DFT results

| formula | space group | system | functional | remark | Q (V_Ru mechanism, equilibrium, Ru-rich, from the most stable site) [eV] | equilibrium activation energy Q for diffusion via Al vacancies in the Ru-rich limit, measured from its lowest-energy site [eV] | equilibrium activation energy Q for diffusion via Ru vacancies in the Al-rich limit, measured from its lowest-energy site [eV] | Q (V_Al mechanism, equilibrium, Al-rich, from the most stable site) [eV] |
|---|---|---|---|---|---|---|---|---|
| cubic ruthenium monoaluminide | Pm-3m, No. 221 | Ge impurity, chemical-potential range limited by precipitation of the pure elements or by vacancies forming spontaneously, without other compounds as competing phases | r²SCAN | this method missed its lab check; this route is in doubt | 5.20 | 5.57 | 2.02 | 8.08 |